| compound | system | theory | min. d(Cl–Ru), adsorbate Cl to surface Ru [angstrom] |
|---|---|---|---|
| atomic Cl adsorbed on bare Ru(10-10) | coverage 1.09 per nm² | rev-vdW-DF2 | 2.39 |